DFT results

At the r²SCAN on HSE06 geometries level, a substitutional Zn impurity at the Al site neighboring H in an interstitial position in aluminum nitride AlN (charge -1, spin 1/2, about Cs symmetry, nucleus: Al with 4 N at 1.88 to 1.91 Å and 1 H at 1.96 Å, 1.96 Å from the atom with the most spin, mean of 2 alike) (remark: this charge is never the stable one; the isotropic part lacks core polarization) shows an isotropic component of the aluminum-27 hyperfine interaction of -13.0 MHz and a b(²⁷Al) = (A∥ − A_iso)/2 of 1.32 MHz.

At the r²SCAN on HSE06 geometries level, Mn on Al's site in α-Al2O3 [R-3c] (charge -1, spin 5/2, about C3 symmetry, nucleus: Al with 6 O at 1.90 to 1.93 Å, 2.76 Å from the atom with the most spin) (remark: the isotropic part lacks core polarization) shows an isotropic component of the aluminum-27 hyperfine interaction of -0.45 MHz and a b(²⁷Al) = (A∥ − A_iso)/2 of 0.86 MHz.